Calculated properties

[r2SCAN] SrMgRh intermetallic [Pnma, #62]: spectral reflectance R(λ) at 450 nm = 55 %, spectral reflectance R(λ) at 550 nm = 53 %, spectral reflectance R(λ) at 633 nm = 54 %, spectral reflectance R(λ) at 650 nm = 54 %
[r2SCAN] SrZn2Si2 [P21/m]: spectral reflectance R(λ) at 450 nm = 57 %, spectral reflectance R(λ) at 550 nm = 49 %, spectral reflectance R(λ) at 633 nm = 48 %, spectral reflectance R(λ) at 650 nm = 48 %
[r2SCAN] Ca3PdAu8 [R3m]: spectral reflectance R(λ) at 450 nm = 57 %, spectral reflectance R(λ) at 550 nm = 56 %, spectral reflectance R(λ) at 633 nm = 61 %, spectral reflectance R(λ) at 650 nm = 64 %
[r2SCAN] Cu5Sn intermetallic [C2, #5]: spectral reflectance R(λ) at 450 nm = 55 %, spectral reflectance R(λ) at 550 nm = 60 %, spectral reflectance R(λ) at 633 nm = 76 %, spectral reflectance R(λ) at 650 nm = 78 %
[r2SCAN] MgMoRh2 intermetallic [P4/mmm, #123]: spectral reflectance R(λ) at 450 nm = 60 %, spectral reflectance R(λ) at 550 nm = 63 %, spectral reflectance R(λ) at 633 nm = 62 %, spectral reflectance R(λ) at 650 nm = 62 %
[r2SCAN] Ca7Tl2PbN2 [Cmmm]: spectral reflectance R(λ) at 450 nm = 41 %, spectral reflectance R(λ) at 550 nm = 41 %, spectral reflectance R(λ) at 633 nm = 42 %, spectral reflectance R(λ) at 650 nm = 41 %
[r2SCAN] Pd4Au3Sn [I4/mmm]: spectral reflectance R(λ) at 450 nm = 52 %, spectral reflectance R(λ) at 550 nm = 58 %, spectral reflectance R(λ) at 633 nm = 60 %, spectral reflectance R(λ) at 650 nm = 60 %
[r2SCAN] SrMg4In [Pmma]: spectral reflectance R(λ) at 450 nm = 78 %, spectral reflectance R(λ) at 550 nm = 74 %, spectral reflectance R(λ) at 633 nm = 73 %, spectral reflectance R(λ) at 650 nm = 72 %